* ReSrF<sub>6</sub> (No. 166): r²SCAN heat of formation -3.07 eV per atom
* MnRb<sub>2</sub>Cl<sub>6</sub> (No. 225), noncoplanar tetrahedral spin state: HSE06 largest local spin magnetic moment μ<sub>spin</sub> 3.260 μ_B
* In3Al2P5 (R3m): PBEsol reciprocal of the direction-averaged inverse hole effective mass 0.235 m_e
* C<sub>4</sub>H<sub>6</sub>Cl<sub>10</sub>Si<sub>4</sub> (No. 2), at p = 2 GPa: DD-RSH-CAM calculated E<sub>g</sub> (direct) 8.323 eV
* AlPO<sub>4</sub> (No. 181): r2SCAN+rVV10 calculated E<sub>g</sub> (direct) 6.141 eV
* HgSb<sub>2</sub>SeSCl<sub>2</sub> (No. 8), +2% equibiaxial strain in (100): GW (G₀W₀@HSE06) calculated E<sub>g</sub> (direct) 2.538 eV
* Bi<sub>2</sub>Sr<sub>3</sub> (No. 164): HSEsol calculated E<sub>g</sub> (direct) 0.632 eV, ΔE relative to R-3 30.13 meV per atom
* SbSeBr (No. 186): DD-r2SCANH calculated bandgap 1.60 eV [lab value: SbSeBr (Pnma): band gap = 1.92 eV (single crystal, photoconductivity spectrum)]
* ZnIr2Ge (Fm-3m): r²SCAN (remark: doubtful) mass density 15.68 g/cm3
* VIr2 (Cmcm): LDA (VWN) calculated bandgap 0.00 eV
* TiCoCu (I4mm): PBEsol N(E) within ~0.2 eV of E<sub>F</sub> 0.806 states/eV per atom, mean Fermi velocity ⟨v<sub>F</sub>⟩ 2.003 10⁵ m/s, spin polarization near the Fermi level -11.12 %, largest local spin magnetic moment μ<sub>spin</sub> 0.416 μ_B, ΔE relative to Cmcm 66.01 meV per atom
* Sn<sub>3</sub>Ag<sub>3</sub>Cu<sub>4</sub> (No. 156), ε<sub>biax</sub> = -4.5% in the (0001) plane, all other strains zero: SevenNet-l3i5 (machine-learned potential) strain energy 46.34 meV per atom, mean biaxial stress (tension positive) -9.593 GPa